compound, space group, case, theory, remark, surface energy per unit area [J m-2]
YScInAl, F-43m, "(110) surface, 5.0 Å film", rev-vdW-DF2, doubtful: it includes the strain energy of another functional's geometry, 1.16
delta-Pd2Al3, -, "(10-10) facet, 14.6 Å film", HSE06, doubtful: it includes the strain energy of another functional's geometry, 1.91
CaZn2GaAl, No. 119, "(100) facet, 8.1 Å film", PET-OMat-S (machine-learned potential), -, 0.82
K2NaSbO4, I-4, "(100) surface, 9.2 Å film", PBEsol, -, 0.33